DFT results

Formula  Symmetry  Method  Remark  Share of the crystal's semilocal gap that the face keeps [%]
SrBePF  P4/nmm  derived from a search for surface states (r2SCAN)  -  98
Be3WN4  P-43m  derived from a search for surface states (r2SCAN)  may differ on a face or cut of like energy; a learned potential puts a cut that couldn't be used 0.51 J/m² lower  69
CdAl2Te4  Pc  derived from a search for surface states (r2SCAN+rVV10)  -  78
BaPbS2  P21/c  derived from a search for surface states (r2SCAN+rVV10)  -  100
BeSiN2  P-4m2  derived from a search for surface states (r2SCAN)  may differ on a face or cut of like energy  80
CaScAl3O7  P-1  derived from a search for surface states (r2SCAN)  -  90
half-Heusler HfIrSb  -  derived from a search for surface states (r2SCAN)  may differ on a face or cut of like energy  12
MgZn5BeAl10GeO24  Cm  derived from a search for surface states (r2SCAN)  may differ on a face or cut of like energy  75
AgMgBeAlTe4  Pc  derived from a search for surface states (r2SCAN+rVV10)  -  98
ZnAl2Te4  I-42m  derived from a search for surface states (r2SCAN)  may differ on a face or cut of like energy  78
Ga2Ge2O7  P21/c  derived from a search for surface states (r2SCAN)  -  91
BaMgO2  P3121  derived from a search for surface states (r2SCAN)  may differ on a face or cut of like energy  65
Mg4InAsTe4  Cmc21  derived from a search for surface states (r2SCAN)  may differ on a face or cut of like energy  100
GaAlAs2  P63mc  derived from a search for surface states (r2SCAN)  may differ on a face or cut of like energy  100
InGa3N4  P-43m  derived from a search for surface states (r2SCAN)  -  91
CuGaW2O8  C2/c  derived from a search for surface states (r2SCAN)  -  100
BaMg3Ga2Ge2O10Cl2  P-1  derived from a search for surface states (r2SCAN)  -  98
Al2Ge3O9  P-1  derived from a search for surface states (r2SCAN)  may differ on a face or cut of like energy  63
AgAlTe2  I-42d  derived from a search for surface states (r2SCAN+rVV10)  may differ on a face or cut of like energy  98
MgHfO3  R3c  derived from a search for surface states (r2SCAN)  may differ on a face or cut of like energy  72
ZnBeTe2  Pna21  derived from a search for surface states (r2SCAN+rVV10)  may differ on a face or cut of like energy  96
MgGeO3 ilmenite  -  derived from a search for surface states (r2SCAN)  -  95
CaSi4O9  P21  derived from a search for surface states (r2SCAN)  -  97
Mg5Zn2O7  Pmmn  derived from a search for surface states (r2SCAN)  may differ on a face or cut of like energy  93